amorphous-phase InGaZnO4, O atom (bonded to 2 In and 2 Ga; to 1 In and 2 Ga without the defect; 3.62 Å from the defect) at an O vacancy (charge +2; the missing O was bonded to 2 Ga and 1 Zn; nearest metals Zn at 1.6 Å, Ga at 2.3 Å, Ga at 2.3 Å, Ga at 2.6 Å and Ga at 3.2 Å)
functional: LAK on r2SCAN geometries
remark: such values missed their lab check; a learned potential made the glass
quadrupole coupling C_Q of ¹⁷O: 4.46 MHz